First-principles data

With PBEsol, we obtain for Co [P63/mmc] (in tension along [2-1-10], other stresses relaxed) a lowest phonon frequency at 7.5% tensile strain (small-supercell wavevectors, translational modes excluded, negative if imaginary) of 3.25 THz. Calculations on TiN (titanium nitride) [Fm-3m] (under (111)[11-2] shear, all other stress components relaxed) with r²SCAN (remark: past the first instability in r2SCAN) yield a minimum phonon frequency over q-points commensurate with a small supercell at a shear strain of 17.5% (excluding acoustic modes at Γ, imaginary given as negative) of -1.42 THz, a minimum phonon frequency over q-points commensurate with a small supercell at a shear strain of 21% (excluding acoustic modes at Γ, imaginary given as negative) of -2.51 THz, a minimum phonon frequency over q-points commensurate with a small supercell at a shear strain of 24.5% (excluding acoustic modes at Γ, imaginary given as negative) of -3.45 THz and a minimum phonon frequency over q-points commensurate with a small supercell at a shear strain of 38.5% (excluding acoustic modes at Γ, imaginary given as negative) of -9.91 THz. Calculations on SiO2 (silica) [P4_2/mnm] (rutile-type, [001] uniaxial tension, all other stress components relaxed) with r²SCAN (remark: past the first instability in r2SCAN) yield a lowest phonon frequency at 17.5% tensile strain (small-supercell wavevectors, translational modes excluded, negative if imaginary) of -4.38 THz and a lowest phonon frequency at 20% tensile strain (small-supercell wavevectors, translational modes excluded, negative if imaginary) of -6.66 THz. Calculations on Au [Fm-3m] (in tension along [100], other stresses relaxed) with r²SCAN (remark: past the first instability in r2SCAN) yield a lowest phonon frequency at 7.5% tensile strain (small-supercell wavevectors, translational modes excluded, negative if imaginary) of 0.91 THz.